HSE predicts that Ta4Ti5 (space group I4/mmm) has a calculated band gap of 0.00 eV.

HSE predicts that GaAl3BP5 (space group Cm) (+2% [001] uniaxial strain) has a calculated band gap of 1.80 eV.